DFT results

Task: estimate the r2SCAN on HSE06 geometries result for Mg replacing Al (Mg_Al) in theta-alumina [C2/m] (charge +1, spin 1, on the Al site with 6 O at a mean 1.93 Å, about Cs symmetry, nucleus: O with 3 Al at 1.77 to 1.87 Å, 2.62 Å from the atom with the most spin, mean of 2 alike).
Answer: ¹⁷O quadrupole coupling constant 3.18 MHz and N↑ − N↓ in the atom's Voronoi cell 0.077 electrons

Task: estimate the r2SCAN on HSE06 geometries result for Ta replacing Zr (Ta_Zr) in monoclinic zirconia (charge 0, spin 1/2, about C1 symmetry, nucleus: O with 1 Ta at 2.12 Å and 3 Zr at 2.16 to 2.27 Å, 2.12 Å from the atom with the most spin) (remark: the sign means little, as η is near 1).
Answer: ¹⁷O quadrupole coupling constant 1.06 MHz

Q: What does r2SCAN on HSE06 geometries give for a pair made of S replacing O and Sc replacing Hf (S_O–Sc_Hf) in m-hafnium oxide (charge 0, spin 1/2, on the O site with 3 Hf at a mean 2.08 Å, about C1 symmetry, nucleus: O with 3 Hf at 2.08 to 2.15 Å, 2.99 Å from the atom with the most spin) (remark: this charge is never the stable one)?
A: The ¹⁷O quadrupole coupling constant is 1.63 MHz and the N↑ − N↓ in the atom's Voronoi cell is 0.029 electrons.